First-principles data

| formula | space group | case | method | remark | result |
|---|---|---|---|---|---|
| TiSnO4 | Cmmm, no. 65 | 3 + 3 superlattice | GGA-PBEsol | - | crystal density 5.651 g/cm³; average nearest-neighbor distance 1.975 Å; a-axis length 6.614 Å; lattice parameter b 6.620 Å; lattice parameter c 9.285 Å; Ti–neighbour distance averaged over the 6 closest atoms 1.969 Å |
| SnPbSTe | Pm, no. 6 | 2 + 2 superlattice | MACE-MPA-0 (machine-learned potential) | - | formation energy -0.39 eV/atom |
| Mg2CdAs2 | P-4m2, no. 115 | - | GGA-PBE | - | formation energy -0.36 eV/atom |
| boron phosphide | - | nanosheet, two layers, parallel, B over a hollow | r2SCAN+rVV10 | doubtful | electron affinity 4.25 eV |